{"formula": "Ir2MgNd2", "sg": "Immm, No. 71", "xc": "r2SCAN", "Wulff shape elongation": 1.04, "flatness of the equilibrium crystal shape": 1.07, "area fraction of the dominant facet family in the Wulff shape [%]": 47.4, "average surface energy γ_avg of the Wulff particle [J m-2]": 1.16, "5 nm particle formation energy [eV/atom]": -0.475, "Wulff shape sphericity Ψ": 0.95}
{"formula": "Mo2C (dimolybdenum carbide)", "sg": "Pbcn, No. 60", "xc": "r2SCAN", "Wulff shape elongation": 1.04, "flatness of the equilibrium crystal shape": 1.045, "area fraction of the dominant facet family in the Wulff shape [%]": 33, "average surface energy γ_avg of the Wulff particle [J m-2]": 2.82, "5 nm particle formation energy [eV/atom]": 0.143, "Wulff shape sphericity Ψ": 0.95}
{"formula": "B4Nb3", "sg": "Immm, No. 71", "xc": "r2SCAN+rVV10", "Wulff shape elongation": 1.03, "flatness of the equilibrium crystal shape": 1, "area fraction of the dominant facet family in the Wulff shape [%]": 45, "average surface energy γ_avg of the Wulff particle [J m-2]": 3.28, "5 nm particle formation energy [eV/atom]": -0.582, "Wulff shape sphericity Ψ": 0.94}
{"formula": "Ba3Nb4O13", "sg": "C2/c, No. 15", "xc": "r2SCAN", "Wulff shape elongation": 1.17, "flatness of the equilibrium crystal shape": 1.14, "average surface energy γ_avg of the Wulff particle [J m-2]": 0.36, "5 nm particle formation energy [eV/atom]": -2.945}
{"formula": "Y4SbS2", "sg": "Cmcm", "xc": "r2SCAN", "Wulff shape elongation": 1.04, "flatness of the equilibrium crystal shape": 1.058, "area fraction of the dominant facet family in the Wulff shape [%]": 52, "average surface energy γ_avg of the Wulff particle [J m-2]": 0.88, "5 nm particle formation energy [eV/atom]": -1.527, "Wulff shape sphericity Ψ": 0.89}
{"formula": "C2HfNb", "sg": "R-3m, No. 166", "xc": "r2SCAN", "Wulff shape elongation": 1, "flatness of the equilibrium crystal shape": 1, "area fraction of the dominant facet family in the Wulff shape [%]": 100, "average surface energy γ_avg of the Wulff particle [J m-2]": 1.67, "5 nm particle formation energy [eV/atom]": -0.697, "Wulff shape sphericity Ψ": 0.81}
{"formula": "BaTa4O6", "sg": "P4/mmm", "xc": "r2SCAN", "Wulff shape elongation": 1, "flatness of the equilibrium crystal shape": 1.26, "area fraction of the dominant facet family in the Wulff shape [%]": 37, "average surface energy γ_avg of the Wulff particle [J m-2]": 1.501, "5 nm particle formation energy [eV/atom]": -2.502}
{"formula": "MoW4", "sg": "I4/m, No. 87", "xc": "r2SCAN", "Wulff shape elongation": 1, "flatness of the equilibrium crystal shape": 1, "area fraction of the dominant facet family in the Wulff shape [%]": 42.5, "average surface energy γ_avg of the Wulff particle [J m-2]": 3.55, "5 nm particle formation energy [eV/atom]": 0.442, "Wulff shape sphericity Ψ": 0.95}